{"formula": "NiPdSb2", "sg": "P-3m1, no. 164", "xc": "r2SCAN", "ρ [g/cc]": 9.00, "ΔE vs. competing phases [meV/atom]": 0, "cohesive energy (E_coh) [eV atom⁻¹]": 3.80, "DOS at the Fermi level [per eV per atom]": 0.40}
{"formula": "Ga2Sn4Sr", "sg": "Cm, no. 8", "xc": "HSE06", "ρ [g/cc]": 5.58, "ΔE vs. competing phases [meV/atom]": 31}
{"formula": "As3CuLi4Mn2", "sg": "P63/mmc, no. 194", "xc": "r2SCAN", "ρ [g/cc]": 4.17, "cohesive energy (E_coh) [eV atom⁻¹]": 3.17}
{"formula": "Ra2Se4Zr", "sg": "Pnma, no. 62", "xc": "r²SCAN+rVV10", "ρ [g/cc]": 5.94, "ΔE vs. competing phases [meV/atom]": 76, "cohesive energy (E_coh) [eV atom⁻¹]": 4.82}
{"formula": "CaMgO6Ti2", "sg": "R3, no. 146", "xc": "r2SCAN", "ρ [g/cc]": 3.90, "ΔE vs. competing phases [meV/atom]": 47, "cohesive energy (E_coh) [eV atom⁻¹]": 6.32}
{"formula": "KO3V", "sg": "Amm2, no. 38", "xc": "r2SCAN", "ρ [g/cc]": 3.28, "ΔE vs. competing phases [meV/atom]": 43, "cohesive energy (E_coh) [eV atom⁻¹]": 5.31, "measured": "KO3V (orthorhombic, Pbcm): density = 2.9 g/cm³ (directly measured)"}
{"formula": "GaNi4Pt2Te2", "sg": "I4mm, no. 107", "xc": "r2SCAN", "ρ [g/cc]": 11.09, "ΔE vs. competing phases [meV/atom]": 86, "cohesive energy (E_coh) [eV atom⁻¹]": 4.38, "DOS at the Fermi level [per eV per atom]": 0.54}
{"formula": "CsCuMoS4", "sg": "I-4", "xc": "r²SCAN+rVV10", "ρ [g/cc]": 3.86, "ΔE vs. competing phases [meV/atom]": -3, "cohesive energy (E_coh) [eV atom⁻¹]": 4.21}